According to DFT-r2SCAN, CdS (F-43m) (in shear on (111) along [1-10], other stresses relaxed) has a separation of the cadmium–sulfur neighbours most extended by the load when sheared to 17.5% strain of 2.556 angstrom, a separation of the cadmium–sulfur neighbours most extended by the load when sheared to 21% strain of 2.560 angstrom, a separation of the cadmium–sulfur neighbours most extended by the load when sheared to 24.5% strain of 2.566 angstrom, a separation of the cadmium–sulfur neighbours most extended by the load when sheared to 28% strain of 2.572 angstrom, a separation of the cadmium–sulfur neighbours most extended by the load when sheared to 31.5% strain of 2.579 angstrom and a separation of the cadmium–sulfur neighbours most extended by the load when sheared to 35% strain of 2.587 angstrom.